Simulation summary

## Ti2ReZn (No. 123)
r2SCAN meta-GGA results
mean net atomic charge of Ti from Bader analysis: 1.31 e
mean net atomic charge of Re from Bader analysis: -1.68 e
mean net atomic charge of Zn from Bader analysis: -0.94 e

## Ba2MnScO6 (Fm-3m)
r2SCAN+U results
mean net atomic charge of Ba from Bader analysis: 1.57 e
mean net atomic charge of Mn from Bader analysis: 2.02 e
mean net atomic charge of Sc from Bader analysis: 2.07 e
mean net atomic charge of O from Bader analysis: -1.21 e

## YbMgGa4 (No. 187)
r2SCAN meta-GGA results
mean net atomic charge of Yb from Bader analysis: 1.29 e
mean net atomic charge of Mg from Bader analysis: 1.57 e
mean net atomic charge of Ga from Bader analysis: -0.72 e

## Sc6NiIr5 (No. 65)
r2SCAN meta-GGA results
mean net atomic charge of Sc from Bader analysis: 1.61 e
mean net atomic charge of Ni from Bader analysis: -0.91 e
mean net atomic charge of Ir from Bader analysis: -1.75 e

## Ag2Au7Ga2 (Immm)
r2SCAN meta-GGA results
mean net atomic charge of Ag from Bader analysis: 0.27 e
mean net atomic charge of Au from Bader analysis: -0.30 e
mean net atomic charge of Ga from Bader analysis: 0.77 e

## NaTlI2 (No. 166)
r2SCAN+rVV10 results
mean net atomic charge of Na from Bader analysis: 0.87 e
mean net atomic charge of Tl from Bader analysis: 0.59 e
mean net atomic charge of I from Bader analysis: -0.73 e

## ErAuAl (No. 62)
r2SCAN meta-GGA results
mean net atomic charge of Er from Bader analysis: 1.64 e
mean net atomic charge of Au from Bader analysis: -2.91 e
mean net atomic charge of Al from Bader analysis: 1.27 e

## Pd4Au3 (No. 12)
r2SCAN meta-GGA results
mean net atomic charge of Pd from Bader analysis: 0.04 e
mean net atomic charge of Au from Bader analysis: -0.06 e

## Rb2YZn3F12 (No. 166)
r2SCAN meta-GGA results
mean net atomic charge of Rb from Bader analysis: 0.94 e
mean net atomic charge of Y from Bader analysis: 2.39 e
mean net atomic charge of Zn from Bader analysis: 1.63 e
mean net atomic charge of F from Bader analysis: -0.76 e

## Th2Ni17-type Y2Zn17
r2SCAN meta-GGA results
mean net atomic charge of Y from Bader analysis: 1.62 e
mean net atomic charge of Zn from Bader analysis: -0.19 e

## TaMn12 (Fmm2)
r2SCAN meta-GGA results
mean net atomic charge of Ta from Bader analysis: 0.83 e
mean net atomic charge of Mn from Bader analysis: -0.07 e

## Y2Pt3Zn5 (Cmc21)
r2SCAN meta-GGA results
mean net atomic charge of Y from Bader analysis: 1.78 e
mean net atomic charge of Pt from Bader analysis: -1.50 e
mean net atomic charge of Zn from Bader analysis: 0.19 e

## Rh4Zn (No. 87)
r2SCAN meta-GGA results
mean net atomic charge of Rh from Bader analysis: -0.12 e
mean net atomic charge of Zn from Bader analysis: 0.49 e

## SrPdAl3 (No. 62)
r2SCAN meta-GGA results
mean net atomic charge of Sr from Bader analysis: 1.25 e
mean net atomic charge of Pd from Bader analysis: -3.32 e
mean net atomic charge of Al from Bader analysis: 0.69 e

## HfFe2P2 (No. 139)
r2SCAN meta-GGA results
mean net atomic charge of Hf from Bader analysis: 1.81 e
mean net atomic charge of Fe from Bader analysis: -0.02 e
mean net atomic charge of P from Bader analysis: -0.88 e

## LiNiAcF6 (No. 149)
r2SCAN+U results
mean net atomic charge of Li from Bader analysis: 0.92 e
mean net atomic charge of Ni from Bader analysis: 1.49 e
mean net atomic charge of Ac from Bader analysis: 2.51 e
mean net atomic charge of F from Bader analysis: -0.82 e